Calculated properties

When ZrSnTe4 [Cmc21] is calculated with rev-vdW-DF2, the E_f is -0.54 eV atom⁻¹. We ran TM on W5Ag3 [Immm] (remark: doubtful: it includes the strain energy of another functional's geometry) and found that its E_f is 0.64 eV atom⁻¹. We ran r2SCAN+D3(BJ) on a sheet of SiTe [Cmc21] (1 layer) and found that its E_f is 0.05 eV atom⁻¹. We ran hybrid DFT (HSE06) on Ca2PbBr6 [P-31m] and found that its E_f is -1.86 eV atom⁻¹. When tetragonal TlHBr2 [I4/mcm] is calculated with SevenNet-0 (machine-learned potential), the E_f is -0.66 eV atom⁻¹. We ran DFT (LDA) on a nanosheet of monoclinic PtNb2S4Se2 [C2/m] (1L nanosheet) (remark: doubtful: it includes the strain energy of another functional's geometry) and found that its E_f is -0.84 eV atom⁻¹. When GaAl3N2P2 [P3m1] is calculated with GAM (remark: doubtful: it includes the strain energy of another functional's geometry), the E_f is 0.04 eV atom⁻¹. When orthorhombic La2Y2PtCu3 [Pmm2] is calculated with DFT (r2SCAN), the E_f is -0.48 eV atom⁻¹. When orthorhombic Pt3PdCo2Si6 [Pmm2] is calculated with DFT (r2SCAN), the E_f is -0.47 eV atom⁻¹. We ran rVV10 on a nanosheet of rhombohedral CoPt3Se8 [R-3m] (1L nanosheet) and found that its E_f is -0.16 eV atom⁻¹. We ran BLYP on tetragonal RuIrO4 [I4_1md] and found that its E_f is -1.19 eV atom⁻¹. We ran hybrid DFT (HSE06) on orthorhombic CaY2Au2ZnIn3 [Imm2] and found that its E_f is -0.70 eV atom⁻¹.